Simulation summary

Calculations on K2AlH5 (P4/mmm, #123) with PBEsol+D3(BJ) yield an electron effective mass of 0.47 m0.

Calculations on BaAl2SiSe6 (P1, #1) with PBEsol yield an electron effective mass of 0.41 m0.

Calculations on CdMg2Se2Te (Cmc21, #36) with PBEsol yield an electron effective mass of 0.15 m0.

Calculations on Mg6NPSb2 (Fm-3m, #225) with HSE06 yield an electron effective mass of 0.19 m0.

Calculations on CaCu2Te2 (P-3m1, #164) with BEEF-vdW (remark: doubtful) yield an electron effective mass of 0.20 m0.

With vdW-DF2, we obtain for Ba3MgO4 (Pm-3m, #221) an electron effective mass of 0.23 m0.

Calculations on NaPS2 (Cc) with PBEsol yield an electron effective mass of 0.74 m0.

Calculations on CaPdF6 (Fm-3m, #225) with r2SCAN (remark: doubtful) yield an electron effective mass of 1.75 m0.